* CsMg₃ZnPAs₂ (Pmm2): HSE06 hybrid DFT calculated bandgap 1.80 eV
* Zr3SSe3Te2 (P3m1), -1.2% biaxial strain in the (0001) plane: rev-vdW-DF2 V/N 26.1 Å^3/atom